## rhombohedral MoO3 [No. 161]
G0W0 from r²SCAN, before the exciton results
calculated band gap by G0W0, before the exciton: 4.07 eV

## MgTi5As2O16 [Cmmm]
G0W0 from r²SCAN, before the exciton results
calculated band gap by G0W0, before the exciton: 3.50 eV